Simulation summary

crystal, functional, Weiss constant θ [K]
glaserite-type Rb3NaRu2O8, DFT (r2SCAN), -30